Calculated properties

r²SCAN run on Ag diffusion along the Σ11 (113)[1-10] symmetric tilt grain boundary in fcc Ir (remark: this method missed its lab check) finished: migration energy of the substitutional silver–iridium vacancy complex along [1-10] = 1.75 eV, migration energy of the substitutional silver–iridium vacancy complex along [33-2] = 2.74 eV